DFT results

1. Cs₂KFeF₆ (Fm-3m, no. 225): r2SCAN+U lowest optical phonon frequency ω_opt(Γ) 65 cm⁻¹, maximum zone-center phonon frequency without the nonanalytic correction 514 cm⁻¹
2. Rb₂KFeF₆ (Fm-3m, no. 225): r2SCAN+U lowest optical phonon frequency ω_opt(Γ) -56 cm⁻¹, maximum zone-center phonon frequency without the nonanalytic correction 539 cm⁻¹
3. K₂Sc₂GeSe₅ (R3m, no. 160): r2SCAN+rVV10 lowest optical phonon frequency ω_opt(Γ) 40 cm⁻¹, highest Γ-point phonon frequency including LO–TO splitting 301 cm⁻¹
4. VO2F (Cmcm): r2SCAN+rVV10 lowest optical phonon frequency ω_opt(Γ) 47 cm⁻¹, highest Γ-point phonon frequency including LO–TO splitting 1137 cm⁻¹
5. Si₃O₅(OH)₂ (C2, no. 5): r2SCAN+rVV10 lowest optical phonon frequency ω_opt(Γ) 50 cm⁻¹, highest Γ-point phonon frequency including LO–TO splitting 3390 cm⁻¹
6. potassium hexachloroniobate(V) (I-4, no. 82): r2SCAN+rVV10 lowest optical phonon frequency ω_opt(Γ) 30 cm⁻¹, maximum zone-center phonon frequency without the nonanalytic correction 368 cm⁻¹
7. PbNb(BF4)F6 (P1): r2SCAN+rVV10 lowest optical phonon frequency ω_opt(Γ) 60 cm⁻¹, highest Γ-point phonon frequency including LO–TO splitting 1187 cm⁻¹